We ran r2SCAN on HSE06 geometries on the (Ge_C + C_i) complex in carbon (#227) (charge +1, spin 1/2, about C1 symmetry, nucleus: C with 3 C at 1.30 to 1.39 Å, part of the defect, 1.3 Å from the atom with the most spin) (remark: in a test radical the isotropic part was over 25% off the all-electron value) and found that its isotropic ¹³C hyperfine coupling a is 37.4 MHz and its axial ¹³C hyperfine coupling b (A∥ = a + 2b) is 24.9 MHz.
When the (Cl_C + P_Si) complex in 4H-carborundum (#186) (4H polytype, charge -1, spin 1/2, on the hexagonal site of C and the quasi-cubic site of Si, about C1 symmetry, nucleus: C with 4 Si at 1.83 to 1.89 Å, 1.83 Å from the atom with the most spin) is calculated with r2SCAN on HSE06 geometries (remark: in a test radical the isotropic part was over 25% off the all-electron value), the isotropic ¹³C hyperfine coupling a is 31.2 MHz and the axial ¹³C hyperfine coupling b (A∥ = a + 2b) is 2.63 MHz.